Calculated properties

* amorphous InGaZnO4 (a-InGaZnO4), Ga atom (bonded to 6 O; 3.02 Å from the defect) at interstitial H (charge -1; as H on metal; nearest metals Ga at 1.6 Å, Ga at 2.6 Å, In at 2.7 Å, Zn at 2.9 Å and Ga at 3.0 Å): r2SCAN (remark: not checked against measurements; a learned potential made the glass; usually not the lowest form at this charge; without the cell's charged background, about 0.2 eV higher per unit of positive charge; with the core hole its sign may differ) initial-state Ga 1s binding energy relative to the average for gallium in the defect-free film 0.16 eV, initial-state gallium 1s core-electron binding energy minus that of the same atom without the defect 0.01 eV